Simulation summary

Calculations on a self-localized hole in Sr2ZnSbP (space group P21/m, no. 11) with r²SCAN+rVV10 (remark: no self-trapped carrier was found) yield a trapping energy of 0.00 eV.

Calculations on a small electron polaron in silicon diselenide (SiSe2) (space group I-42d, no. 122) with r²SCAN+rVV10 yield a trapping energy of 0.12 eV, a level below conduction band of 1.06 eV, a distortion energy of 0.94 eV and a hopping barrier of 0.12 eV.

Calculations on a self-localized hole in magnesium germanium nitride (MgGeN2) (space group Cm, no. 8) with r2SCAN meta-GGA yield a trapping energy of 0.17 eV, a level above valence band of 0.71 eV and a distortion energy of 0.54 eV.

With r2SCAN meta-GGA, we obtain for a self-localized hole in ordered Mg0.5Cd0.5O (space group Cm, no. 8) a trapping energy of 0.16 eV, a level above valence band of 0.84 eV and a distortion energy of 0.68 eV.

Calculations on a self-trapped electron in PtOF2 (space group Pca21) with r²SCAN+rVV10 (remark: no self-trapped carrier was found) yield a trapping energy of 0.00 eV.

Calculations on a small electron polaron in Na2Ba2UO2S4 (space group P-1, no. 2) with r2SCAN meta-GGA yield a trapping energy of 0.49 eV, a level below conduction band of 0.98 eV and a distortion energy of 0.49 eV.

Calculations on a self-trapped electron in CaLaAgTe3 (space group P21/m) with r²SCAN+rVV10 (remark: no self-trapped carrier was found) yield a trapping energy of 0.00 eV.

With r2SCAN meta-GGA, we obtain for a self-trapped hole in ZnBe3Se4 (space group P-43m) (remark: no self-trapped carrier was found) a trapping energy of 0.00 eV.

Calculations on a small electron polaron in LaPS (space group Pnma, no. 62) with r2SCAN meta-GGA (remark: no self-trapped carrier was found) yield a trapping energy of 0.00 eV.

Calculations on a self-trapped hole in Rb2PdF6 (space group Fm-3m) with r2SCAN meta-GGA yield a trapping energy of 0.88 eV, a level above valence band of 1.88 eV and a distortion energy of 1.00 eV.

With r2SCAN meta-GGA, we obtain for a small electron polaron in titania-II a trapping energy of 0.24 eV, a level below conduction band of 0.79 eV and a distortion energy of 0.55 eV.

Calculations on a small electron polaron in CaAgScS3 (space group P21/m, no. 11) with r2SCAN meta-GGA (remark: no self-trapped carrier was found) yield a trapping energy of 0.00 eV.

Calculations on a self-trapped electron in ZrSi2O6 (space group C2/c) with r2SCAN meta-GGA yield a trapping energy of 0.96 eV, a level below conduction band of 2.25 eV, a distortion energy of 1.29 eV and a hopping barrier of 0.10 eV.

With r2SCAN meta-GGA, we obtain for a small electron polaron in Ga2SiSe (space group I-42d, no. 122) (remark: no self-trapped carrier was found) a trapping energy of 0.00 eV.

With r²SCAN+rVV10, we obtain for a small electron polaron in C4H5AgN2 (space group P21/c, no. 14) a trapping energy of 0.44 eV, a level below conduction band of 1.28 eV, a distortion energy of 0.84 eV and a hopping barrier of 0.37 eV.

Calculations on a self-trapped hole in Lu5GaS9 (space group P-1) with r2SCAN meta-GGA yield a trapping energy of 0.12 eV, a level above valence band of 0.62 eV and a distortion energy of 0.50 eV.